DFT results

| compound | space group | method | average volume per atom [Å³/atom] |
|---|---|---|---|
| Pt$_4$Mg$_5$Y$_9$ | P4/mmm, No. 123 | r²SCAN | 25 |